{"compound": "rhombohedral LaZnSbN", "space_group": "R3m", "method": "DFT-PBEsol", "elastic constant C44 [GPa]": 36.48, "Drude plasma energy (mean over directions) [eV]": 3.996, "Drude plasma energy (in the basal plane) [eV]": 4.822, "Drude plasma energy (along c) [eV]": 1.180, "resistivity times mean free path, ρλ (mean over directions) [10⁻¹⁶ Ω m²]": 20.15, "resistivity times mean free path, ρλ (in the basal plane) [10⁻¹⁶ Ω m²]": 14.04}
{"compound": "orthorhombic HfTiB₄", "space_group": "Pmmm", "method": "hybrid DFT (HSE06)", "elastic Debye temperature [K]": 889.3}
{"compound": "Hf2Zr4B3C", "space_group": "C2", "method": "DFT-PBEsol", "remark": "doubtful: it relaxed to a cell whose proportions differ from the given one's by over 8%", "formation energy [eV/atom]": -0.48}
{"compound": "monoclinic SrGeAs₂O₈", "space_group": "C2/m", "method": "DFT-PBEsol", "theoretical smallest direct gap [eV]": 2.998}